First-principles data

We ran r²SCAN on AlAs₃BGa [P3m1] and found that its vt (polycrystal) is 3.453 km s⁻¹ and its θD^el is 421.0 K.

We ran rev-vdW-DF2 on IIn₂P [P-6m2] (at a pressure of 1 GPa) and found that its relative volume change is -6.716 %.

We ran GGA-PBEsol on a sheet of SnGeSeTe (+1.6% uniaxial strain in its plane, at right angles to a shortest lattice vector, other dimensions held) and found that its calculated smallest valence-to-conduction band gap at the same k-point is 0.797 eV.

We ran optB88-vdW on CHf₂N [Pmmn] (-2.4% equibiaxial strain in (100)) and found that its density of states within about 0.2 eV of the Fermi energy is 0.199 states/eV per atom, its strain energy per atom is 27.03 meV atom⁻¹ and its mean in-plane normal stress in the tension-positive convention is -15.10 GPa.

We ran GFN1-xTB (tight binding) on WS3 [P4/nmm] (remark: doubtful: it relaxed to a cell whose proportions differ from the given one's by over 8%) and found that its cell volume per atom is 26.9 Å3/atom.

We ran PET-MAD-S 1.6 (machine-learned potential) on Ag₃Cu₂Sn [Amm2] (at a pressure of 1.5 GPa) and found that its cell volume per atom is 16.3 Å3/atom.

We ran HSE on HfO₄Zr [P-4m2] and found that its calculated smallest valence-to-conduction band gap at the same k-point is 5.983 eV.

When GeO₈Si₂Sn [P1] is calculated with PW91, the reciprocal of the direction-averaged inverse hole effective mass is 3.086 m_e.

We ran r²SCAN on AuNiSn₈ [C222] (+1% equibiaxial strain in (001)) (remark: doubtful) and found that its strain energy per atom is 2.035 meV atom⁻¹.

When half-Heusler titanium cobalt antimonide is calculated with GGA-PBE, the cell volume per atom is 17.2 Å3/atom.

We ran r²SCAN+rVV10 on Ga₄S₃Te₃ [Immm] (at a pressure of 4 GPa) and found that its density of states within about 0.2 eV of the Fermi energy is 0.358 states/eV per atom.

We ran MACE-MPA-0 (machine-learned potential) on Hf2NbN3 [I4/mmm] and found that its E_f is -1.55 eV/atom.